IrNiSi4 (R-3m) was studied in r2SCAN+rVV10, where its volume equals 14.1 Å³ per atom.